Simulation summary

Calculations on cadmium metagermanate ilmenite with DD-r2SCANH with spin-orbit coupling yield a difference between the lowest direct and fundamental band gaps (E$_{dir}$ − E$_g$) in DD-r2SCANH of 0.15 eV.
With r²SCAN, we obtain for PbGa$_2$Sb$_2$O$_7$ [R32] a formation energy from the elements of -1.62 eV/atom.
Calculations on NdLuO$_2$Br$_2$ [P4/nmm] with r²SCAN yield an average volume per atom of 21.5 A^3/atom.
Calculations on zinc chloride [R$\bar{3}$m] with r2SCAN+rVV10 yield a net spin moment of 0.00 Bohr magnetons per atom.